DFT results

Ca3Ti2O7 in the Ruddlesden-Popper structure, (001) film at +2% biaxial strain, space group Cmc21, the ideal Ruddlesden-Popper cell's axes a ≤ b, single domain at 0 K and fixed strain
functional: PBEsol
remark: the same calculation in r2SCAN+rVV10 missed its lab check; the cell is polar, so this may be a frozen ferroelectric's response
directionally averaged static relative permittivity εr: 45.4
static k value in the film thickness direction: 23.2
a-axis static dielectric constant: 56.5
static permittivity εb: 56.5
static dielectric tensor component εcc: 23.2

amorphous multicomponent oxide with In, Ga and Zn cations in a mole ratio of 1:1:4, In atom (with a share of the trapped electrons; neighbours O at 2.13, 2.13 and 2.14 Å; nearest metal In at 2.76 Å; 3.46 Å from the defect) at interstitial H (charge -1; as a hydroxyl; nearest metals Zn at 2.4 Å, Zn at 2.4 Å, Ga at 3.1 Å, In at 3.4 Å and Ga at 3.4 Å)
functional: r2SCAN ΔSCF
remark: not checked against measurements; a learned potential made the glass; metals trap two of the electrons, and in HSE06 such forms are almost never as stable as charge +1; without the cell's charged background, about 0.2 eV higher per unit of positive charge
In 3d core-level binding energy shift relative to the In average in the defect-free film: -0.25 eV

SiH2I adspecies on the Si termination of NiSi2(111)
functional: optB88-vdW//rev-vdW-DF2
remark: the same calculation in rev-vdW-DF2 missed its lab check
ΔE_form with SiH4, HI and H2 gases as the energy reference: -1.63 eV

wurtzite AlN (space group P63mc), Ba_Al defect, -1 charge state, 1 × 10²⁰ defects per cm³, excluding scattering by free carriers, isotropic average
functional: PBEsol (partly with r2SCAN force constants) + T-matrix and Boltzmann transport
remark: the same calculation in r2SCAN missed its lab check on dopants that give free carriers; from a small supercell, whose images affect the defect strongly
phonon thermal conductivity at 300 K with the defect's mass mismatch but unchanged force constants: 123 W/mK